Computed values

| Compound | Case | Theory | Remark | Result |
|---|---|---|---|---|
| initially bare Cu(110), after adsorbing 5.6 F per nm² | removal of one surface atom as CuF2(g), 0.72 nm² cell | rev-vdW-DF2//r2SCAN+rVV10 | not checked against measurements; an upper bound | minimum removal energy over the sites sampled, any ligands coming from the surface 3.92 eV |
| gaseous InMe(tBu)⁺ | singlet, cation of: (tert-butyl)(methyl)indium | ωB97X-D3(BJ) | - | shortest central atom–ligand distance d(In–C) 2.090 angstrom; largest In–C separation between centre and ligand 2.130 angstrom; θ(C–In–C) 180 degrees |
| beta-Si$_3$N$_4$ (0001) with 6.0 OH and 6.0 NH groups per nm² | reaction N-H* + Hf(NMe2)4 → N-Hf(NMe2)3* + HNMe2 (Hf(NMe2)4 = tetrakis(dimethylamido)hafnium) at a full inhibitor layer of (dimethylamino)trimethylsilane (bound by SiMe3(NMe2) + H* → SiC3H9* + C2H7N; 2.0 per nm²), supercell area 1.50 nm², p$_{gas}$ = 10 Pa | transition-state theory on ωB97M-V//r2SCAN+rVV10 | not checked against measurements; from a constrained structure, not a true saddle; the final products' energy is unknown; the slab has a lower form; with estimated vibrations | log10 of the net rate per site in s⁻¹ at 150 °C, for this reaction in the absence of competing ones -62.0; log10 of the net rate per site in s⁻¹ at 250 °C, for this reaction in the absence of competing ones -50.7; log10 of the net rate per site in s⁻¹ at 350 °C, for this reaction in the absence of competing ones -43.0 |
| one Pd atom on suspended single-layer 1H-TaS$_2$ with two vertically aligned S vacancies, one per face | - | RPBE on rev-vdW-DF2 geometries | the same calculation in r2SCAN+rVV10 missed its lab check | E$_{ads}$ at the most favorable site, referenced to the isolated atom, positive for binding 3.73 eV; relative energy of the permeation transition state (reference: isolated atom) -2.25 eV; energy of the most strongly bound site measured from the adatom state on the pristine sheet -1.43 eV; saddle-point energy for permeation through the sheet, relative to an adatom on the pristine sheet 0.05 eV |
| gaseous YH(OEt)2 | name: diethoxohydridoyttrium | ωB97M-V//ωB97X-D3(BJ) | - | Y(5s) character of the attached electron's orbital at the anion's equilibrium geometry 37 %; Y(4d) character of the attached electron's orbital at the anion's equilibrium geometry 20 %; H(1s) character of the attached electron's orbital at the anion's equilibrium geometry 4 %; weight of the relaxed anion's excess-electron orbital outside the span of the occupied free-atom shells 37 %; RMS radius of the excess-electron orbital in the relaxed anion 2.7 angstrom |
| second transition state in the aqueous cleavage of the Si-H bond of Si(OSiH3)3-H (a cluster model of silicon's native oxide) by OH⁻ with N(CH3)4⁺ | 3 further explicit waters, etchant at 1 mol/L, its parts already together, associative path; at this point: Si-H breaks | B3LYP-D4/C-PCM | - | r(Si–H_leaving) 2.273 angstrom; imaginary frequency magnitude 280 1/cm |
| a single Rh adatom at an A step (with a square microfacet), with Ru in every second site of its edge, of Rh(111) | - | transition-state theory on RPBE with PBEsol's prefactor | the same calculation in r2SCAN+rVV10 missed its lab check on barriers; the slab's magnetism may be an artefact; the added element's arrangement is assumed; the prefactor is assumed, and may be tenfold off | step-down rate per path via exchange with a step-edge atom at 25 °C 320000 s⁻¹; step-down rate per path via exchange with a step-edge atom at 100 °C 7.9e+06 s⁻¹; step-down rate per path via exchange with a step-edge atom at 250 °C 3e+08 s⁻¹; step-down rate per path via exchange with a step-edge atom at 400 °C 2.3e+09 s⁻¹ |
| cyclo[C(CH$_2$CH$_3$)(O)CCHCHCH](ads) + O(ads) → cyclo[C(CH$_2$CH$_3$)(O)CCCHCH](ads) + OH(ads) on Ru(10-15) | - | rev-vdW-DF2 | not checked against measurements | Δ$_r$E for separately adsorbed species 0.18 eV |
| aqueous cleavage of the P-O bond of PO(OH)2-OPO(OH)2 (a cluster model of phosphosilicate glass) by HF with H3O⁺ | with 3 extra water molecules treated explicitly, 1 mol L⁻¹ preassembled etchant, via an associative pathway | ωB97M-V/C-PCM//B3LYP-D4 | this method missed its lab check | Gibbs free energy of activation ΔG‡ at 25 °C for the greatest climb from the reactants or any previously reached minimum 83.7 kJ mol⁻¹; log10 of the per-bond transition state theory rate in s⁻¹ at 25 °C with 1 M preformed etchant complex -1.9 |
| Cu$_2$O(100) with bridging OH at an areal density of 5.6/nm², standing in for copper's native oxide | reaction O-H* + Hf(OtBu)4 → O-Hf(OtBu)3* + tBuOH (Hf(OtBu)4 = tetrakis(tert-butoxo)hafnium), supercell area 1.43 nm², p$_{gas}$ = 10 Pa | transition-state theory on optB88-vdW//r2SCAN+rVV10 | r2SCAN+rVV10 missed its lab check on sticking probabilities; crowded by its periodic images; includes a rearrangement of the surface | Arrhenius E$_a$ of the reaction from the adsorbed state at 250 °C 0.27 eV; log10 of the first-order rate constant for reaction of the adsorbed species, in s⁻¹, at 250 °C 10.7 |
| the reaction CH3N(C)CH2CCH2* + O* → CH3N(C)CH2CCH* + OH* on Ni(111) | - | RPBE//rev-vdW-DF2 | not checked against measurements | Δ$_r$E for separately adsorbed species -0.50 eV |
| α-Ge | Re substitutional, total magnetic moment 1 μB for q = 0 and 0 μB for q = -1 | DD-r2SCAN | - | mass-weighted lattice relaxation ΔQ between the 0 and -1 charge states 0.95 amu^½ Å; maximum displacement of any atom between the q = 0 and q = -1 geometries 0.03 angstrom |